{"formula": "chlorinated monoclinic HfO2(-111) surface at a Cl coverage of 9.2 nm⁻²", "case": "ligand transfer Cl* + HI → I* + HCl, which hands I to a top Hf atom (originally bonded to 4 O and 3 Cl), surface unit cell of 1.31 nm²", "xc": "HSE06-D3(BJ)//r2SCAN+rVV10", "remark": "r2SCAN+rVV10 missed its lab check on barriers; a lower path may exist; includes the strain of a crowded layer; the product has a lower form; the saddle may be that of another motion", "overall barrier (largest rise from any state to a later one, desorption included) [eV]": 1.88}